DFT results

GeTe in R3m, polar rhombohedral structure, in compression along [0001], other stresses relaxed | DFT-r2SCAN | transverse strain (along [2-1-10], at 0.8% compressive strain) 0.1 % | transverse strain (along [2-1-10], at 2% compressive strain) 0.3 % | transverse strain (along [2-1-10], at 4% compressive strain) 0.7 % | transverse strain (along [2-1-10], at 6% compressive strain) 1.1 %
Cu (copper) in Fm3̄m, #225, periodically ordered alloy containing 1 Rh_Cu per 16 Cu lattice sites, charge-neutral Cu₁₅Rh supercell (Im-3m) under uniaxial tensile stress along [110] | DFT-r2SCAN | transverse strain (perpendicular to the load and to [001], at 10% tensile strain) 2.8 %
Ge (germanium) in Fd3̄m, #227, periodically ordered alloy containing 1 Al_Ge per 16 Ge lattice sites, charge-neutral Ge₁₅Al cell with F4̄3m symmetry, under [111] uniaxial tensile stress, remaining stresses zero | DFT-r2SCAN | transverse strain (along [1-10], at 1% tensile strain) -0.2 % | transverse strain (along [1-10], at 2.5% tensile strain) -0.5 % | transverse strain (along [1-10], at 5% tensile strain) -0.9 % | transverse strain (along [1-10], at 7.5% tensile strain) -1.2 % | transverse strain (along [1-10], at 10% tensile strain) -1.4 % | transverse strain (along [1-10], at 12.5% tensile strain) -1.7 %
AlN in P63mc, ordered alloy with C on 1 of 8 N sites, wurtzite structure, neutral Al8N7C cell of symmetry Cm, in tension along [0001], other stresses relaxed | DFT-r2SCAN (remark: the structure may change to another form before the highest stress; the cell distorts with no load, and only one orientation of that was followed) | transverse strain (perpendicular to the load and to [11-20], at 5.9% tensile strain) -0.8 % | transverse strain (perpendicular to the load and to [11-20], at 8.4% tensile strain) -1.0 % | transverse strain (perpendicular to the load and to [11-20], at 10.9% tensile strain) -1.3 % | transverse strain (perpendicular to the load and to [11-20], at 13.4% tensile strain) -1.4 % | transverse strain (perpendicular to the load and to [11-20], at 15.9% tensile strain) -1.4 %